Computed values

crystal  symmetry  method  permittivity at 633 nm (ε1)  permittivity at 633 nm (ε2)
Au₅Ba₄Pt₂  P2/m  r²SCAN  1.6  11